Computed values

Task: estimate the PET-MAD-S 1.6 (machine-learned potential) result for In$_{5}$AlAs$_{3}$P$_{3}$ (P3m1).
Answer: incompressibility 62 GPa